First-principles data

Fr2UCl6 (P-3m1) by r2SCAN+U => effective DOS N$_v$ (T = 300 K) 3.8e+20 per cm³, ΔE to next VB (same spin) 0.06 eV, energy separation between the spin-up and spin-down valence-band maxima 1.56 eV
triclinic C12H16I3KMnO15 (P1) by r2SCAN+U+rVV10 => effective DOS N$_v$ (T = 300 K) 2e+20 per cm³, ΔE to next VB (same spin) 0.38 eV, energy separation between the spin-up and spin-down valence-band maxima 0.00 eV